First-principles data

[r2SCAN+rVV10] film of tantalum diboride (10-11) [P6/mmm] on copper aluminum oxide (01-12) [R-3m] (remark: this method failed a lab check: work of separation): interface separation energy = 1.00 J m⁻²
[r2SCAN+rVV10] cobalt(0001) deposited on lithium carbonate (001) (zabuyelite type) (remark: this method failed a lab check: a work of adhesion's change between two substrates): work of interfacial separation per unit area = 0.49 J m⁻², work of adhesion W_ad (at most 2γ_metal) = 0.49 J m⁻², angle of contact = 144 degrees
[r2SCAN+rVV10] film of Sr3BiN(100) [Pm-3m] on strontium tungstate (001) [I4_1/a]: interface separation energy = 1.23 J m⁻², shortest film–substrate distance = 1.84 angstrom, interfacial dipole shift = -0.84 eV
[r2SCAN+rVV10] film of AlInP2(100) [P-4m2] [zincblende (110)] on Ga2AsP(112) [P-4m2] [zincblende (110)], fit 4: interface separation work (W_sep) = 2.07 J m⁻², shortest cross-interface distance d_min = 2.35 angstrom, potential step due to the interface dipole = 0.01 eV
[r2SCAN+rVV10] lead(111) deposited on dimolybdenum carbide (110) (ζ-Fe2N type): work of interfacial separation per unit area = 2.24 J m⁻², work of adhesion W_ad (at most 2γ_metal) = 0.93 J m⁻², angle of contact = 0 degrees, vertical distance across the interface = 1.91 angstrom
[r2SCAN+rVV10] film of SiC2N4(100) [Pn-3m] on barium hydride iodide (001) [P4/nmm]: interface separation energy = 0.53 J m⁻², shortest film–substrate distance = 2.64 angstrom, interfacial dipole shift = 1.59 eV
[r2SCAN+rVV10] film of TaNi3(100) [Pmmn] on zinc metavanadate (001) [C2/m] (remark: this method failed a lab check: work of separation): interface separation energy = 1.85 J m⁻²
[r2SCAN+rVV10] film of lithium orthoniobate (110) [I-43m] on RbLaSe2(10-11) [R-3m]: interface separation energy = 0.50 J m⁻², shortest film–substrate distance = 2.43 angstrom, interfacial dipole shift = 0.30 eV
[r2SCAN+rVV10] film of platinum silicide (011) [Pnma] on Ba3SnO(100) [Pm-3m]: interface separation energy = 1.88 J m⁻², shortest film–substrate distance = 3.13 angstrom, work function difference (PtSi minus Ba3SnO) = 2.43 eV
[r2SCAN+rVV10] Cd(0001) on Si2N2O(110) (sinoite structure) (remark: this method failed its lab check): work of interfacial separation per unit area = 0.89 J m⁻², work of adhesion W_ad (at most 2γ_metal) = 0.89 J m⁻², angle of contact = 20 degrees
[r2SCAN+rVV10] film of Ca2PI(0001) [R-3m] on lanthanum zirconate (110) [Fd-3m]: interface separation energy = 0.15 J m⁻², shortest film–substrate distance = 3.34 angstrom, interfacial dipole shift = -0.24 eV
[r2SCAN+rVV10] film of strontium orthovanadate (0001) [R-3m] on tristrontium silicate (110) [P4/ncc]: interface separation energy = 1.28 J m⁻², shortest film–substrate distance = 2.28 angstrom, interfacial dipole shift = -0.25 eV
[r2SCAN+rVV10] film of dititanium nitride (111) [P4_2/mnm] on tungsten mononitride (10-10) [P-6m2]: interface separation energy = 4.24 J m⁻², shortest film–substrate distance = 1.94 angstrom, work function difference (Ti2N minus WN) = -0.77 eV
[r2SCAN+rVV10] Pnma Ba3GeO(010) on Fm-3m Cs2ZrCl6(100): interface separation energy = 0.73 J m⁻², shortest film–substrate distance = 2.76 angstrom, interfacial dipole shift = 0.46 eV
[r2SCAN+rVV10] film of thorium monophosphide (100) [Fm-3m] on hafnium nitride (100) [Fm-3m]: interface separation energy = 1.38 J m⁻², shortest film–substrate distance = 2.68 angstrom, work function difference (ThP minus HfN) = 0.72 eV
[r2SCAN+rVV10] platinum(111) deposited on B-terminated magnesium diboride (0001) (aluminium diboride type) (remark: this method failed its lab check): work of interfacial separation per unit area = 4.39 J m⁻², work of adhesion W_ad (at most 2γ_metal) = 4.20 J m⁻², angle of contact = 0 degrees